When a 4-monolayer MoS2 film in the AbA/BcB/CaC/AbA configuration (stacking order: bottom → top, anions: uppercase) is calculated with r²SCAN+rVV10 (remark: not checked against measurements), the layer 1 character of the conduction-band minimum (bottom layer = 1) is 100 %, the layer 2 character of the conduction-band minimum (bottom layer = 1) is 0.00 %, the layer 3 character of the conduction-band minimum (bottom layer = 1) is 0.00 % and the layer 4 character of the conduction-band minimum (bottom layer = 1) is 0.00 %.
We ran r²SCAN+rVV10 on MoSe2 (4 layers, stacking AbA/BaB/AbA/BaB) (stacking order: bottom → top, anions: uppercase) (remark: not checked against measurements) and found that its layer 1 character of the conduction-band minimum (bottom layer = 1) is 14 %, its layer 2 character of the conduction-band minimum (bottom layer = 1) is 36 %, its layer 3 character of the conduction-band minimum (bottom layer = 1) is 36 % and its layer 4 character of the conduction-band minimum (bottom layer = 1) is 14 %.
When a 4-layer stack of BN in Ab Ca Ab Ba stacking (stacking order: bottom → top, anions: uppercase) is calculated with HSE06 on r²SCAN+rVV10 geometries (remark: not checked against measurements), the layer 1 character of the conduction-band minimum (bottom layer = 1) is 6 %, the layer 2 character of the conduction-band minimum (bottom layer = 1) is 22 %, the layer 3 character of the conduction-band minimum (bottom layer = 1) is 44 % and the layer 4 character of the conduction-band minimum (bottom layer = 1) is 28 %.